We ran DFT-r2SCAN on Sr₆ZrSe₈ in Fm3̄m and found that its reciprocal of the direction-averaged inverse hole effective mass is 0.612 m_e.
When Sr₂AgAs in R3̄m is calculated with rMS-RPBEl (remark: doubtful), the reciprocal of the direction-averaged inverse hole effective mass is 0.685 m_e.